Compound  Case  Theory  Remark  ¹⁷O A_iso [MHz]  Anisotropic part b of the ¹⁷O hyperfine interaction (A∥ = a_iso + 2b) [MHz]
baddeleyite-type HfO2  N_{O}–Nb_{Hf} center, charge -1, spin 1/2, on the O site with 4 Hf at a mean 2.20 Å, about C1 symmetry, nucleus: O with 3 Hf at 2.14 to 2.21 Å and 1 Nb at 2.19 Å, 2.19 Å from the atom with the most spin  r2SCAN on HSE06 geometries  in a test radical the isotropic part was over 25% off the all-electron value  -2.67  -4.31